{"compound": "Nb2B3", "space_group": "C2/c", "system": "Al substituting for B (site 1 of 3), 1 in 30", "method": "PBEsol", "average DOS within approximately ±0.4 eV of the Fermi level [states/eV per atom]": 0.286}
{"compound": "B1 CCo", "method": "WC", "average DOS within approximately ±0.4 eV of the Fermi level [states/eV per atom]": 0.822}
{"compound": "tetragonal CoFe4NiPd2", "space_group": "I4/mmm, tetragonal", "method": "HISS", "remark": "doubtful: the run may have ended in a false, metastable or unconverged electronic or spin state", "average DOS within approximately ±0.4 eV of the Fermi level [states/eV per atom]": 0.339, "spin polarization near EF [%]": -50.86}
{"compound": "L12 Pt3Ti", "method": "r2SCAN+SOC", "average DOS within approximately ±0.4 eV of the Fermi level [states/eV per atom]": 0.647}
{"compound": "CaPtP", "space_group": "P-6m2", "system": "Ag substituting for Pt, 25% Ag", "method": "rev-vdW-DF2", "average DOS within approximately ±0.4 eV of the Fermi level [states/eV per atom]": 0.357}
{"compound": "tetragonal GaRh4TiZn2", "space_group": "P4/mmm, tetragonal", "method": "HISS", "average DOS within approximately ±0.4 eV of the Fermi level [states/eV per atom]": 0.178}
{"compound": "tetragonal Al6NbV", "space_group": "P4/mmm, tetragonal", "method": "WC", "average DOS within approximately ±0.4 eV of the Fermi level [states/eV per atom]": 0.237}
{"compound": "triclinic HfMoSe8SnZr", "space_group": "P-1, triclinic", "method": "rev-vdW-DF2", "average DOS within approximately ±0.4 eV of the Fermi level [states/eV per atom]": 0.457, "HfMoSn2Se8–HfMoZr2Se8 mixing energy (C2/m endmembers as reference) [meV atom⁻¹]": 13.06}
{"compound": "orthorhombic Ag2Mg5Zn", "space_group": "Pbam, orthorhombic", "system": "gallium incorporated on the zinc sublattice, 1 in 4", "method": "PBEsol", "average DOS within approximately ±0.4 eV of the Fermi level [states/eV per atom]": 0.294}
{"compound": "tetragonal Nb2RhV", "space_group": "P4_2/mmc, tetragonal", "system": "zirconium incorporated on the vanadium sublattice, 1 in 8", "method": "vdW-DF2", "average DOS within approximately ±0.4 eV of the Fermi level [states/eV per atom]": 1.053}
{"compound": "triclinic IrPZr2", "space_group": "P-1, triclinic", "system": "titanium incorporated on the zirconium sublattice (next to 3 Ir and 4 P), 1 in 16", "method": "r2SCAN+SOC", "average DOS within approximately ±0.4 eV of the Fermi level [states/eV per atom]": 0.617}
{"compound": "hcp Fe", "system": "substitutional germanium impurity, 1 in 36", "method": "r2SCAN", "average DOS within approximately ±0.4 eV of the Fermi level [states/eV per atom]": 0.937, "spin polarization near EF [%]": -68.79, "cell spin magnetic moment [μB]": 96.85, "largest on-site spin moment [μB]": 2.914}
{"compound": "orthorhombic GeSi2Sn", "space_group": "Pmm2, orthorhombic", "system": "antimony incorporated on the tin sublattice (next to 2 Ge and 2 Sn), 1 in 8", "method": "r2SCAN", "average DOS within approximately ±0.4 eV of the Fermi level [states/eV per atom]": 0.184}
{"compound": "Fe4Rh4Ni5", "space_group": "P-1", "system": "neutral Fe vacancy, 26-atom cell", "method": "HSE06", "average DOS within approximately ±0.4 eV of the Fermi level [states/eV per atom]": 0.352, "spin polarization near EF [%]": -35.05, "cell spin magnetic moment [μB]": 38.72, "largest on-site spin moment [μB]": 3.499}
{"compound": "tetragonal Ge2MgSc2", "space_group": "P4/mbm, tetragonal", "method": "LDA", "average DOS within approximately ±0.4 eV of the Fermi level [states/eV per atom]": 0.381}
{"compound": "cubic AlOSr3", "space_group": "Pm-3m, cubic", "system": "chlorine incorporated on the oxygen sublattice, 1 in 8", "method": "HSE06", "average DOS within approximately ±0.4 eV of the Fermi level [states/eV per atom]": 0.514}